Calculated properties

rev-vdW-DF2 predicts that Zr(C2H5)Cl3 adsorbed on Al-terminated D023-ZrAl3(110) has a carbon–carbon bond length in the adsorbate of 1.54 Å and a maximum Zr–Cl bond distance in the adsorbate of 2.56 Å. DD-PBE0 on HSE06 geometries gives a Ca–N defect pair (Ca_Hf–N_O) in monoclinic HfO2 (charge +1, spin 1, on the O site with 3 Hf at a mean 2.08 Å, about C1 symmetry, nucleus: Hf with 6 O at 2.04 to 2.20 Å and 1 N at 2.30 Å, 2.3 Å from the atom with the most spin) a site spin magnetisation (Voronoi-cell integration) of 0.017 electrons. harmonic transition-state theory on optB88-vdW//rev-vdW-DF2 predicts that decomposition of CH4* to CH3* + H* on Al/Rh-terminated RhAl(110) preloaded with 7.9 CH3/nm² (periodic surface cell of 1.01 square nanometres) (remark: the same calculation in rev-vdW-DF2 missed its lab check on clean surfaces' barriers) has a log10 of the forward rate constant in s⁻¹ at 200 °C of -10.7, a log10 of the forward rate constant in s⁻¹ at 300 °C of -7.2, a log10 of the forward rate constant in s⁻¹ at 400 °C of -4.7, a log10(k_rev/s⁻¹) at 300 °C, per site at unit coverages of 10.5 and a log₁₀ of the reaction probability per gas-surface collision at 300 °C, without blocking by the layer of -18.4. HSE06 predicts that an O vacancy near the interface of orthorhombic Hf0.5Zr0.5O2(100) on amorphous Al2O3 (0.7 Å into the amorphous Al2O3 from interface 1, at a site bonded to 2 Al + 1 Hf) (remark: one site in one model) has a total spin moment in charge state +1 of 1 μ_B, a minimum Al-Hf distance across the vacancy (q = +1) of 2.98 Å and a largest atomic Hirshfeld spin population, on Hf, charge state +1 of 0.31 μ_B. HISS + one-dimensional multiphonon theory with HSE06 coupling gives a F-on-O substitution in wurtzite BeO (P63mc) (N↑ − N↓ equivalent to 0 μB at q = +1 and 1 μB at q = 0) (remark: one charge is never the lowest (negative U); the carrier changes its orbital on the way; from an extrapolated curve; other routes probably dominate; near or past the s-wave limit, so it only shows fast capture; such values missed their lab check badly, and real capture can be far faster) an electron capture cross section by direct multiphonon emission at room temperature for the defect in charge state +1 of 6.6e-13 cm². RPBE on r2SCAN+rVV10 geometries predicts that an MFM capacitor at V = 0 (film: Pca21 Hf0.5Zr0.5O2 (001), both electrodes: Mo (110)) (N = 8 cation planes, ordered alloy, bcc Mo strained to the film, abrupt monodomain model, polarization counted from cubic fluorite, pointing away from the bottom interface, one added H between cation planes 5 and 6 counted up from the bottom, one per 79 Å², neutral supercell) (remark: not checked against measurements; includes a change in the film far from the defect) has an uncorrected formation energy of the extra H referenced to H2 at 0 K of 1.44 eV. HSE06 on r2SCAN+rVV10 geometries gives a free-standing Hf0.5Zr0.5O2 slab (parent phase: tetragonal P42/nmc, orientation: (001), cation layers: 6) (indexing cell 3.6 × 3.6 × 5.2 Å, alternate-plane Hf/Zr order, substitution per face: 1 NH for O per 26 Å²) (remark: not checked against measurements; it may have no barrier to the lower form; only metastable) a surface energy σ (mean of both faces, relative to the crystal and free NH3 and H2O at 0 K) of 1.92 J/m² and a formation energy relative to bulk monoclinic P21/c and gas-phase NH3 and H2O at 0 K of 637.1 meV per cation. r2SCAN+rVV10 gives the band of the rock of CH3 bonded to Si (2 modes per cell) at the reacting site after the step SiH3CH3(g) → SiH3* + CH3* (at two bonded surface atoms (bare Si and bare Si)) on Si(110) covered with hydrogen except at the reacting site (slab model with a cell area of 1.3 nm²) (remark: not checked against measurements; the product may have lower forms) an absolute IR intensity A per cell (E-field perpendicular to the surface) of 0.2 km/mol. HSE06 predicts that a Se-on-O substitution in α-Ga2O3 (remark: a further charge may be stable) has a max. stable charge state q of 6 e and a lower limit of the stable charge states of 0.00 e. rev-vdW-DF2//r2SCAN+rVV10 gives the reaction Br(g) → Br(surface) on initially bare Mo(211), after adsorbing 8.3 Br per nm² (0.97 nm² cell) (remark: r2SCAN+rVV10 missed its lab check; r2SCAN+rVV10's magnetism here may be an artefact) a ΔEr averaged over coverage from 0 to this value of -3.89 eV. ωB97X-V gives the activated complex in the gas-phase reaction between WCl5 and cyclic OSiH2OSiH2OSiH2OSiH2 yielding W(OSiH2OSiH2OSiH2OSiH2Cl)Cl4 (doublet path; second reactant: a molecular model of a siloxane ring of four Si; surface modeled: silica) a distance between the Si and Cl atoms of the bond being made of 2.32 Å and a Mayer bond index for the forming Si-Cl bond of 0.67. rev-vdW-DF2 gives the band of the Hf-O stretch of OH bonded to Hf (one mode per cell) at the reacting site after the step O-Hf(C5H5)(NMe2)(OH)* + H2O → O-Hf(C5H5)(OH)2* + HNMe2 (earlier: HfCp(NMe2)3 binds at O-H and loses NMe2 as HNMe2, then H2O replaces the grafted group's NMe2 with OH, releasing HNMe2) on (101) surface of α-cristobalite SiO2 with 4.9 Q³ silanols/nm² (slab model with a cell area of 1.6 nm²) (remark: such values missed their lab check in r2SCAN+rVV10; the product may have lower forms; less sure, as it couples to atoms that were held) a harmonic normal-mode frequency of 577 cm⁻¹. PBEsol on HSE06 geometries gives Hf on Al's site in wurtzite AlN (P63mc) (charge -1, spin 1, about Cs symmetry, nucleus: Al with 4 N at 1.81 to 1.90 Å, 3.24 Å from the atom with the most spin, mean of 2 alike) (remark: the ground state is unsure; the sign means little, as η is near 1) a ²⁷Al quadrupolar coupling constant of 3.14 MHz. RPBE gives a single Y atom adsorbed on clean TiN(100) (remark: the same calculation in r2SCAN+rVV10 missed its lab check on barriers; the program warned about an electronic state) an activation energy for adatom hopping along the easiest direction of 0.108 eV. LAK with a full core hole on r2SCAN geometries predicts that an O atom (of a hydroxyl; neighbours Zn at 1.96 Å (which has 4 O), Zn at 2.04 Å (4 O), Zn at 2.12 Å (4 O); H at 0.979 Å; 0.98 Å from the defect) at interstitial H (charge +1; as a hydroxyl; nearest metals Zn at 2.4 Å, Zn at 2.4 Å, Zn at 2.6 Å, Ga at 2.7 Å and Zn at 2.7 Å) in amorphous gallium zinc oxide with an atomic Ga:Zn ratio of 1:1 (1 eV broadening, energies calibrated against the measured ZnO peak) (remark: not checked against measurements; a learned potential made the glass; includes a lasting rearrangement of the glass) has a maximum cross-section σ_max of the 1st of 3 O K-edge absorption peaks of 1.33 Mb, an O K-edge absorption cross section at the 2nd of 3 peaks of 1.28 Mb and an oxygen K-edge X-ray absorption cross section at peak 3 of 3 of 0.48 Mb. r2SCAN-D4/SMD//B3LYP-D4 gives the aqueous reaction NH2OH + SiH4 → SiH3(ONH2) + H2 (undissociated molecules at 1 mol/L in pure water, no explicit solvent) (remark: checked against only a few measurements) a G(products) − G(reactants) at 25 °C of -49.7 kJ/mol. r2SCAN predicts that Hf-doped Zn2SnO4 (P4122), 6.25% Hf_Zn, 1.5×10²¹ cm⁻³ (dopants: neutral and periodic, site neighbors: 6 O, lattice: undoped r2SCAN, site symmetry: 2, SOC: off) (remark: not checked against measurements; another form is close in energy, and other methods may prefer it) has a mean energy of the Hf d level in the conduction band relative to the VBM of 5.45 eV, a lower edge of the resonant Hf d level in the CB with respect to the VBM of 4.64 eV, a top of the Hf-derived d level resonant in the conduction band, referenced to Ev of 6.11 eV, an occupancy of the Hf d level in the conduction band of 0.0 % and a percentage hafnium character of the resonant Hf d level in the conduction band of 38 %. RPBE gives a 2-atom Au cluster on bare RuAl(110) (lowest form found, unreacted with the surface) (remark: the same calculation in r2SCAN+rVV10 missed its lab check) a −E_form per atom of the adsorbed cluster, relative to isolated adatoms (positive = stable) of 0.03 eV, a ΔE for detaching one adatom to infinite separation on the surface of 0.06 eV, an E_form per atom (vs. bulk metal) of -0.26 eV and a binding energy per atom relative to free atoms (positive = bound) of 2.71 eV. PBE0-D3(BJ)/SMD//B3LYP-D4 predicts that HCl attack on a GaF2(H2O)-NHGa(OH)2(H2O) cluster representing GaN with Ga–N bond rupture in aqueous medium (route starting with metal binding of the new group, in 1 M pre-associated etchant with 3 extra explicit solvent waters) (remark: this method missed its lab check; the metal has fewer neighbors than in many solids, so may react far more easily than its film; the metal may hold too few waters; ωB97M-V's barriers on metals are below measured ones; forms with a further bridge, which can be much lower, were left out) has a free energy of activation ΔG_act (25 °C, max. rise from reactants or any prior minimum) of 73.1 kJ/mol and a log10 of the pseudo-first-order Eyring rate constant per bond in s⁻¹ at 25 °C and 1 mol/L preassociated etchant of 0.0. PBEsol gives the band of the skeletal bend at N bonded to two C and Si (the higher in wavenumber of 2 such; one mode per cell) at the reacting site before the step O-H* + O-SiH2(NEt2)* → (O)2SiH2* + HNEt2 (earlier: SiH2(NEt2)2 binds at O-H and loses NEt2 as HNEt2) on amorphous InGaZnO4 slab bearing 6.9 OH per square nanometer of surface (slab model with a cell area of 1.2 nm²) (remark: such values missed their lab check in r2SCAN+rVV10; one small patch, and a learned potential made the glass) a harmonic normal-mode frequency of 484 cm⁻¹. optB88-vdW//rev-vdW-DF2 predicts that CH3(ads) → CH2(ads) + H(ads) on Ru(10-15) (CH3 precoverage 7.4 nm⁻²) (periodic surface cell of 1.35 square nanometres) (remark: not checked against measurements) has a ΔE_rxn (species adsorbed separately) of -0.11 eV. r2SCAN+rVV10 gives Ti-site co-substituted CaTiO3 perovskite (1 Ga + 1 Ta, 8-f.u. cell) (lowest-energy configuration found, zero stress, space group P1, pseudocubic axes with a ≤ b ≤ c) (remark: not checked against measurements; includes local shifts around the defects) an average polar shift of Ti in the a direction of 0.017 Å, an average b-axis polar displacement of titanium atoms of 0.007 Å and a mean polar off-centring of titanium along the c axis of 0.025 Å. LDA + Kubo-Greenwood on PBEsol geometries predicts that randomly placed V atoms on Ni sites in NiSi (Pnma) (12.0 per 100 lattice sites, or 24% of the Ni sites, begun with parallel moments, atoms at rest, averaged over directions, two spin channels in parallel) (remark: spin mixing could raise it; a cell changed shape, which a film might not allow) has a ρ0 of 203 micro-ohm cm and a concentration-normalised residual resistivity of the defects of 17 μΩ cm per % of sites. ωB97X-D3(BJ) predicts that the vapor-phase conversion of IrCl(CO)3 to Ir(CH3CH(CH3)O)(CO)3 by protonolysis with CH3CH(CH3)OH (byproduct HCl) has a molar reaction entropy ΔrS at T = 298 K and p = 1 bar of -28.2 J/(mol K) and a change in zero-point energy on reaction of -11.6 kJ/mol. CCSD(T)//ωB97X-D3(BJ) predicts that the gas-phase dissociation SnH3(OSiMe3) → SnH2(OSiMe3) + H (remark: not checked against measurements) has a 0 K bond dissociation energy of 3.18 eV. PBEsol + Landauer transport predicts that the Ni-doped Σ3 (112)[1-10] symmetric tilt grain boundary of fcc Rh (replacing Rh, 5.65 solute atoms per nm²) (remark: the same calculation in r2SCAN missed its lab check on pure metals' clean boundaries; the functionals differ widely on the added resistance; what a magnetic solute adds depends strongly on the functional; the functionals differ on the solute's moment; may not be converged; its magnetic state is unsure) has a spin-up specific resistance of 0.740 fΩ m² and a specific resistance of the spin-down channel of 0.740 fΩ m². HSE06 gives a Ti–O defect pair (Ti_Zr–O_i) in monoclinic ZrO2 (charge -1, spin 1/2, about C1 symmetry, nucleus: Zr with 8 O at 2.07 to 2.36 Å, 2.2 Å from the atom with the most spin) (remark: this charge is never the stable one) a ⁹¹Zr quadrupole coupling constant CQ of 18.3 MHz, a quadrupole asymmetry parameter of 0.25, a site spin magnetisation (Voronoi-cell integration) of -0.014 electrons, a PAW-sphere s spin population of the atom of -0.003 electrons, a PAW-sphere p spin population of the atom of -0.001 electrons and an atomic d spin population ρd (PAW sphere) of -0.010 electrons. transition-state theory on PBEsol with r2SCAN+rVV10's prefactor predicts that an isolated Zr adatom at the A step of stepped Ag(111) (square microfacet) (remark: the same calculation in r2SCAN+rVV10 missed its lab check on barriers; the adatom is metastable, as it's lower once it enters or rearranges the surface; functionals disagree on its spin) has a step-edge diffusion hop rate per path along the lower side of the step at 25 °C of 1.4e+06 s⁻¹, a step-edge diffusion hop rate per path along the lower side of the step at 100 °C of 2.5e+07 s⁻¹, a step-edge diffusion hop rate per path along the lower side of the step at 250 °C of 6.8e+08 s⁻¹ and a step-edge diffusion hop rate per path along the lower side of the step at 400 °C of 4.2e+09 s⁻¹. rev-vdW-DF2//r2SCAN+rVV10 predicts that the etch step (*N)(*O)2Si(OH) + H2O(g) + H2O(g) → (*O)2Si(OH)2 + *NH + H2O(g) (H2O breaking the Si-N back bond, with a second H2O as the proton's relay) on amorphous Si2N2O surface with 1.7 NH2/nm², 3.4 OH/nm² and 3.4 NH/nm² (initial d(Si-O) = 1.62, 1.63, 1.63 Å and d(Si-N) = 1.71 Å at the reacting Si, 1.71 Å bond broken, cell area 1.18 nm²) (remark: not checked against measurements; one patch of a glass that a learned potential made; one site of one small amorphous model; the surface is metastable, as it has a lower form) has an energy of co-adsorption of both molecules prior to reaction (exothermic negative) of -1.49 eV and an energy of the separated products relative to the separated reactants for the best site found of -0.27 eV. HSE06 predicts that an Y–H defect pair (Y_Al–H_i) in corundum (Al2O3) (charge 0, spin 1/2, about C1 symmetry, nucleus: O with 4 Al at 1.86 to 1.98 Å and 1 H at 2.01 Å, 2.01 Å from the atom with the most spin) (remark: this charge is never the stable one) has a PAW-sphere p spin population of the atom of 0.046 electrons. HSE06-D3(BJ)//r2SCAN+rVV10 predicts that the reaction LaI* + Cl* + HI(g) → LaI2* + HCl(g) at a top La atom (originally bonded to 8 Cl) on (10-10)-oriented LaCl3 surface (in-plane supercell area: 1.96 nm2) (remark: not checked against measurements) has a reaction energy of the ligand's uptake of -0.18 eV. HISS gives an As–N defect pair (As_N–N_i) in α-GaN (N↑ − N↓ equivalent to 0 μB at q = +3 and 1 μB at q = +2) (remark: it has rearranged away from the named sites; one charge is never the lowest (negative U); this method missed its lab check) a (3+/2+) CTL above the VBM of 1.94 eV and a (3+/2+) CTL below the CBM of 2.12 eV.